compound & case & functional & remark & final-state component of the O 1s CLS (referenced to the substrate line) [eV] \\
\hline
hydroxylated wurtzite ZnO(0001), with 5.6 bridging OH per nm² & surface O atom (bonded to H and Zn, and to Mo of the adsorbate; 0.7 Å above the adsorbate-free surface's top heavy atom) beside the adsorbed product of the step O-H* + MoO2Cl2 → O-MoO2Cl* + HCl, coverage 0.92 per nm² & r²SCAN ΔSCF on r²SCAN+rVV10 geometries & its lab check passed, but had no case like this; the slab has an unscreened polarization field; the product may have lower forms & 1.07 \\